Task: estimate the HSE06 result for a neutral cadmium vacancy in monoclinic CdInGaO₄ (space group Cm) (supercell of 28 atoms).
Answer: calculated widest gap near the Fermi level 0.847 eV, calculated gap between filled and empty levels 0.000 eV, net spin moment of the cell 2 μB and largest spin moment on one atom 0.545 μB